Calculations on a surface Ni atom (bonded to 4 Si, and to Br and Ti of the adsorbate; 0.3 Å above the adsorbate-free surface's top heavy atom; one of 2 alike) beside reacted TiBr4 (split into Br3Ti (on Ni and Si) and Br (on Si)) on bare NiSi (010) substrate (Pnma axes, b < a, c) (coverage 0.89 × 10¹⁴ cm⁻²) with PBEsol ΔSCF on r2SCAN+rVV10 geometries (remark: its lab check passed, but had no case like this; the thin slab distorts; the surface is metastable, as it has a lower form; other products may be lower) yield a Ni 2p3/2 CLS relative to the substrate component of -0.91 eV.